| formula | space group | theory | result |
|---|---|---|---|
| Rh2GaAs | P21 | r2SCAN+rVV10 | formation energy from the elements -0.54 eV per atom |
| Rb6Mo2O9 | Fm-3m | r2SCAN meta-GGA | mean atomic volume 23.3 Å3/atom |
| Mg$_2$V$_4$O$_9$ | C2/c | r2SCAN meta-GGA | max. atomic moment 1.19 μ_B; volume magnetization μ$_{0M}$ 0.47 T; magnitude of the spin polarization at the Fermi level 100 %; energy change from FM to the most stable non-FM ordering 19 meV per magnetic atom |
| Y2Fe9Al8 | R-3m | r2SCAN meta-GGA | max. atomic moment 2.39 μ_B; volume magnetization μ$_{0M}$ 0.75 T; magnitude of the spin polarization at the Fermi level 1 %; energy change from FM to the most stable non-FM ordering 12 meV per magnetic atom |
| (01$\bar{1}$8) Sr$_2$Ir$_5$Ga$_2$ surface | R$\bar{3}$m | r2SCAN meta-GGA | surface energy γ 1.57 J/m^2 |
| LiFeAl4O8 | F-43m | r2SCAN+U | modulus of rigidity (G) 102 GPa; E-modulus 260 GPa |
| ordered InTe$_{0.5}$Se$_{2.5}$ | R3m | r2SCAN+rVV10 | calculated density 5.68 g/cm3; formation energy with respect to competing phases 11 meV per atom; cohesive energy per atom 3.08 eV per atom |
| (11$\bar{2}$0) La$_2$Cr$_2$Co$_{12}$Si$_3$ surface | R$\bar{3}$m | r2SCAN meta-GGA | surface energy γ 1.80 J/m^2 |